Computed values

Q: What does r2SCAN+U+V (U and V by linear response) give for CaCu3Sn4O12 (Im-3) (element: Cu)?
A: The maximum atomic moment m_max within r²SCAN+U+V is 0.75 Bohr magnetons.